wurtzite BeO (space group P63mc) was studied in a fit to the RPA's screening (on r2SCAN's bands), where its inverse range of the screening equals 1.54 Å⁻¹.

Within r2SCAN, the (102) surface of UVC2 (space group Pnma) is found to have a surface energy of 2.5 J/m2.

Within r2SCAN, the (10-13) surface of Nb2AuAl3 (space group P63/mmc) is found to have a surface energy of 2.1 J/m2.

Within r2SCAN+rVV10, Br3 Gd1 I3 Na3 (space group R3, #146) (remark: the magnetic order is undecided) is found to have a magnetic moment of 0.7 μB/atom.

Within r2SCAN+rVV10, In3BiTe (space group P3m1) is found to have a shear modulus of 11 GPa and a Young's modulus of 30 GPa.

A (100) slab of pyrite-type MgTe<sub>2</sub> was studied in r2SCAN, where its surface energy equals 0.3 J/m2.

Ni4 Si1 Sm1 (space group Cmmm, #65) was studied in r2SCAN, where its mean energy of a set of vacancies equals 1.47 eV.

Within r2SCAN+U, Mn1 O6 Si2 Zn1 (space group P2<sub>1</sub>/c, #14) is found to have a calculated band gap of 3.4 eV.

Zr4Ir2N (space group Fd-3m) was studied in r2SCAN, where its shear modulus equals 80 GPa and its Young's modulus equals 211 GPa.

Mo15 O48 Ta1 Y16 (space group P-1, #2) was studied in r2SCAN+U, where its magnetic moment equals 0.0 μB/atom.

Within r2SCAN, Bi2 O11 Te4 (space group P2<sub>1</sub>/c, #14) is found to have a shear modulus of 26 GPa and a Young's modulus of 64 GPa.

S4 Sc5 Sn1 (space group C2/m, #12) was studied in r2SCAN, where its bulk modulus equals 90 GPa.

The (101) surface of Hf2Si (space group I4/mcm) was studied in r2SCAN, where its surface energy equals 2.3 J/m2.

Within r2SCAN, the (201) surface of ZrPd6Zn (space group P4/mmm) is found to have a surface energy of 1.6 J/m2.

Within r2SCAN, interstitial C in Ti7SiN8 (space group Fm-3m) is found to have a volume that one added C atom takes up of 13.7 Å³ and a change of the cell's net moment with one C atom added of 0.00 μB.

Within r2SCAN, Fe3 Sc1 Si2 (space group Pmmn, #59) is found to have a magnetic moment of 0.9 μB/atom.

Au1 Os1 Sc2 (space group Fm-3m, #225) was studied in r2SCAN+rVV10, where its formation energy equals -0.6 eV/atom.

Ta5Ga2Si (space group I4/mcm) was studied in revTPSS, where its density equals 13.90 g/cm³ and its states at Fermi level equals 0.63 per eV per atom.

C1 Ge3 Nd5 (space group P-31m, #162) was studied in r2SCAN (remark: 4f moments left out; the magnetic order is undecided), where its largest atomic moment equals 0.06 μB, its magnetisation equals 0.04 T and its size of the spin polarisation at Fermi level equals 3 %.

Within r2SCAN, Ca1 Mo1 N2 (space group P6<sub>3</sub>/mmc, #194) is found to have a calculated band gap of 0.1 eV.

Within r2SCANh, As1 O48 Rh8 Sr16 Ta7 (space group I4/m, #87) is found to have a calculated band gap of 1.9 eV.

The (100) surface of Sc2GeTe4 (space group C2/m) was studied in r2SCAN, where its ionization potential equals 5.0 eV.

F10 Rb4 Zn3 (space group I4/mmm, #139) was studied in HSE06, where its calculated least direct gap equals 7.82 eV.

Cu8 S12 Si3 Ti1 (space group P1, #1) was studied in B3LYP, where its volume equals 19 Å³/atom.